crystal; space group; case; theory; remark; result
zinc blende BeO with Mg on 33.3% of the cation sites; -; stress-free, one quasi-random Be32Mg16O48 cell; HSE06 on r2SCAN+rVV10 geometries; this method missed its lab check; calculated band gap (counting any defect levels) 7.02 eV
reaction of [Ce(H2O)8]³⁺ with NCS⁻ in water to give [Ce(NCS)(H2O)7]²⁺ and H2O; -; ligand, in any protonation state: thiocyanate; ωB97M-V/C-PCM//B3LYP-D4 with no outer waters; the same calculation in ωB97M-V/SMD missed its lab check; log10 of the binding constant at 25 °C 6.3
non-crystalline In–Ga–Zn oxide with [In]:[Ga]:[Zn] = 3:2:1; -; "O atom (bonded to 1 In and 2 Ga; to 2 In and 2 Ga without the defect; 2.97 Å from the defect) at an O vacancy holding one H (charge -1; as H on metal; the missing O was bonded to 1 In, 1 Ga and 1 Zn; nearest metals In at 1.9 Å, Ga at 2.0 Å, Zn at 2.4 Å, In at 2.5 Å and Ga at 3.0 Å)"; r2SCAN meta-GGA; "not checked against measurements; a learned potential made the glass; it may ionize in a larger cell; metals trap two of the electrons, and in HSE06 such forms are almost never as stable as charge +1; includes a lasting rearrangement of the glass; without the cell's charged background, about 0.2 eV higher per unit of positive charge; with the core hole its sign may differ"; "initial-state O 1s binding-energy shift (relative to its element's mean in the defect-free film) -0.16 eV; initial-state O 1s binding-energy shift (relative to the same atom without the defect) -0.13 eV"
hexagonal La2O3(0001) dosed from the pristine state to 7.5 adsorbed HF per nm²; -; 1.20 nm² surface cell; rev-vdW-DF2//r2SCAN+rVV10; a rebuilt layer, which a real surface needn't reach; shift of the vacuum level from the unmodified surface (against the potential deep in the slab) -2.11 eV
clean TiO2(110) surface of rutile; -; reaction MeOH → OMe* + H* (dissociative adsorption), 1.15 nm² surface cell; rev-vdW-DF2//r2SCAN+rVV10; "not checked against measurements; sensitive to the slab's thickness"; "adsorption energy before reaction (negative if bound) -1.21 eV; reaction energy (from the separated reactants to the product) -1.35 eV"
TaN; P-6m2, hexagonal; vacancy-mediated In diffusion, substitutional on the N site, paired with V_N; RPBE on r2SCAN geometries; "not checked against measurements; may not be converged with the cell's size; a structure wasn't relaxed in its final electronic state"; solute-vacancy binding energy (positive if they attract) 0.90 eV
pre-reactive complex for the protonolysis reaction Mo(CH3O)2Cl3 + CH3OH → Mo(CH3O)3Cl2 + HCl in the gas phase; -; spin doublet; PBE0-D3(BJ)//ωB97X-D3(BJ); not checked against measurements; enthalpy at 298 K relative to the separated reactants -79.9 kJ/mol
Al3Sc; Pm-3m, cubic; substitutional Ni on the Sc sublattice at an anti-phase boundary on (111), shift vector (1/2)[1-10], taking its bulk site as zero; PBEsol on rescaled r2SCAN geometries (VASP); "not checked against measurements; the reference site may not be converged; a lower structure may be missing"; "site energy (1.2 Å from the fault's middle, beside 11 Al and 1 Sc) -0.507 eV; site energy (3.5 Å from the fault's middle, beside 12 Al) -0.092 eV"
isolated H adatom on Mg(0001); -; -; r2SCAN+rVV10; -; "distance to the nearest Mg atom (at the easiest hop's saddle) 1.89 Å; height above the clean surface's outermost atom (at the easiest hop's saddle) 1.00 Å; magnitude of its Hirshfeld spin moment (at the easiest hop's saddle) 0.00 μB"
adsorbed CO on β-Si3N4(0001) terminated with 6.0 Cl plus 6.0 NH per nm²; -; not dissociated, surface concentration 0.67E14 cm-2; r2SCAN+rVV10; -; "net Bader charge on the adsorbate 0.00 e; vacuum level shift on adsorption -0.02 eV"
a shorted capacitor of polar (Pca21) Hf0.5Zr0.5O2 (001) between W(110) electrodes; -; 8 cation planes thick, ordered alloy, bcc W strained to fit the film, abrupt single-domain model, polarization counted from cubic fluorite, polarized from bottom to top, with one added O atom between cation planes 5 and 6 from the bottom, one per 79 Å², neutral cell; r2SCAN+rVV10; "not checked against measurements; includes a change in the film far from the defect"; formation energy of the added O (relative to O2 at 0 K, uncorrected) -1.14 eV
GaAs; -; Pt atom occupying a Ga lattice site (Pt_{Ga}), energetically preferred configuration in each charge state; HSE06 hybrid DFT; the spin is unsure; "change in formation energy at a hydrostatic volume change of -1.5% (charge -1, Fermi level at the valence band top) -4 meV; change in formation energy at a hydrostatic volume change of +1.5% (charge -1, Fermi level at the valence band top) 3 meV; change in formation energy at -2% biaxial strain in the (001) plane in the most favourable orientation (charge -1, Fermi level at the valence band top) -177 meV; change in formation energy at +2% biaxial strain in the (001) plane in the most favourable orientation (charge -1, Fermi level at the valence band top) -214 meV; change in formation energy at -1% strain under uniaxial stress along [110] in the most favourable orientation (charge -1, Fermi level at the valence band top) -82 meV; change in formation energy at +1% strain under uniaxial stress along [110] in the most favourable orientation (charge -1, Fermi level at the valence band top) -90 meV"